Calculated properties

Formula; System; Method; Remark; Change in work function after coating (Δφ) [eV]
bare Cu(111); ordered monolayer of the phosphonic acid C11H26NO3P (R-PO(OH)2 → RPO3H* + ½ H2, R = 11-aminoundecyl), 5.21 molecules per nm², 2 per cell; optB88-vdW on rev-vdW-DF2 geometries; "this kind of calculation missed its lab check; such changes were mostly too negative; noisy by about 0.05 eV"; -0.88